Calculated properties

Within HSE06, LiZnSn (space group F-43m) is found to have a density of states within about 0.2 eV of the Fermi level of 0.328 states/eV per atom, a mean Fermi velocity of 12.86 10⁵ m/s, a shear modulus (Hill average) of 9.49 GPa, a Young's modulus (Hill average) of 26.36 GPa, an elastic constant C11 of 49.52 GPa and an elastic constant C12 of 34.27 GPa.

YAg4Al (space group F-43m) (lattice fixed to that of YAg4In) was studied in HSE06 (remark: doubtful: the average over energy may be far from the value at the Fermi level itself, and can even change the other way), where its density of states within about 0.2 eV of the Fermi level equals 0.135 states/eV per atom.

Within PBEsol, CaYRh2 (space group Fm-3m) is found to have a density of states within about 0.2 eV of the Fermi level of 0.356 states/eV per atom, a mean Fermi velocity of 7.823 10⁵ m/s, a Drude plasma energy (mean over directions) of 5.675 eV and a resistivity times mean free path, ρλ (mean over directions) of 12.52 10⁻¹⁶ Ω m².

Within MS2, TiSi (space group P4/mmm) (lattice fixed to that of TiAl) (remark: doubtful) is found to have a density of states within about 0.2 eV of the Fermi level of 0.492 states/eV per atom.

ordered Sn0.25Si0.25Ge0.5 (space group R3m) (under an applied pressure of 1 GPa) was studied in PBEsol, where its density of states within about 0.2 eV of the Fermi level equals 0.058 states/eV per atom.

Nb2CN (space group Cmc21) was studied in HSE06, where its density of states within about 0.2 eV of the Fermi level equals 0.408 states/eV per atom.

Within optB88-vdW, Ru6AlSi (space group P4/mmm) is found to have a density of states within about 0.2 eV of the Fermi level of 1.665 states/eV per atom.

HfCu4Au (space group F-43m) (lattice fixed to that of HfNi4Au) was studied in r2SCAN, where its density of states within about 0.2 eV of the Fermi level equals 0.492 states/eV per atom, its Drude plasma energy (mean over directions) equals 4.578 eV and its resistivity times mean free path, ρλ (mean over directions) equals 10.45 10⁻¹⁶ Ω m².

Within PBEsol, BaYSb (space group P4/nmm) is found to have a density of states within about 0.2 eV of the Fermi level of 1.515 states/eV per atom, a shear modulus (Hill average) of 11.92 GPa, a Young's modulus (Hill average) of 31.71 GPa, an elastic constant C11 of 60.86 GPa, an elastic constant C12 of 26.66 GPa and an elastic constant C13 of 18.50 GPa.

Within BLYP, BaMg2AgGe (space group I4mm) is found to have a density of states within about 0.2 eV of the Fermi level of 0.446 states/eV per atom.

Pt6AuMn (space group Fm-3m) was studied in SCAN+rVV10 (remark: not the ground state; doubtful), where its density of states within about 0.2 eV of the Fermi level equals 0.828 states/eV per atom.

Ta3MoW4 (space group Cmmm) was studied in OFR2, where its density of states within about 0.2 eV of the Fermi level equals 0.508 states/eV per atom.